{"compound": "Cs3Rb2NpO6", "space_group": "#12", "method": "r2SCAN meta-GGA", "average partial charge on cesium by Bader partitioning [e]": 0.82, "average partial charge on rubidium by Bader partitioning [e]": 0.84, "average partial charge on neptunium by Bader partitioning [e]": 2.86, "average partial charge on oxygen by Bader partitioning [e]": -1.17}
{"compound": "Pb2Tb2O7", "space_group": "#227", "method": "r2SCAN meta-GGA", "atomic volume [Å³/atom]": 13.8}
{"compound": "YFeAl2", "space_group": "#63", "method": "r2SCAN meta-GGA", "average partial charge on yttrium by Bader partitioning [e]": 1.56, "average partial charge on iron by Bader partitioning [e]": -2.38, "average partial charge on aluminum by Bader partitioning [e]": 0.41}
{"compound": "Co2Ta2O7", "space_group": "C2/m", "method": "r²SCAN+U", "Co 3d orbital occupancy per atom": 7.1, "centre of gravity of the occupied Co 3d states with respect to the top of the valence band [eV]": -2.60, "Ta 5d orbital occupancy per atom": 2.4, "centre of gravity of the occupied Ta 5d states with respect to the top of the valence band [eV]": -4.38, "O 2p orbital occupancy per atom": 5.0, "centre of gravity of the occupied O 2p states with respect to the top of the valence band [eV]": -3.23}